First-principles data

Mo, (001) slab, 7.9 Å thick by MEAM (force field) => surface energy σ 2.94 J/m2 [experimental value: Mo (Im-3m): mean surface energy = 1.96 J/m² (solid at melting point)]
Ni2GeSi in P21/m, (010) surface, 3.4 Å film by WC (remark: doubtful: it includes the strain energy of another functional's geometry) => surface energy σ 1.75 J/m2
ordered W0.6Mo0.4 in No. 12, (100) slab, 19.2 Å thick by LDA => surface energy σ 3.82 J/m2
rutile-type SiO2, (001) slab, 8.1 Å thick by PW91 (remark: doubtful: it includes the strain energy of another functional's geometry) => surface energy σ 2.60 J/m2 [experimental value: SiO2 (phase not stated): mean surface energy = 0.3 J/m²]